Computed values

According to r²SCAN+rVV10, tris(methylcyclopentadienyl)yttrium adsorbed on a full inhibitor layer of (dimethylamino)trimethylsilane (bound by SiMe3(NMe2) → SiC5H14N* + ½ H2; 2.0 per nm²) on bare W(110) surface (A = 1.48 nm² per cell) has a d_min(Y_molecule–C_inhibitor) of 2.95 Å, an Y height of the precursor above the pristine layer's top heavy atom of 2.2 Å and a q_Bader of the adsorbed molecule of -0.01 e.